When monoclinic La3 N5 Sc2 (C2/m) (+1.5% biaxial strain parallel to (001)) is calculated with MACE-MPA-0+D3(BJ) (machine-learned potential), the V/N is 15.5 Å^3/atom.